Simulation summary

We ran PBEsol on the (100) surface of Cu2PdHf2 (space group P4/mbm) (10.2 Å slab) and found that its electron work function is 3.79 eV.

When a lutetium-for-platinum substitution (Lu_Pt) in fluorite-type Sn2Pt (1/8 substitution) is calculated with r2SCAN+SOC (remark: doubtful: it includes the strain energy of another functional's geometry), the substitutional energy is 1.82 eV.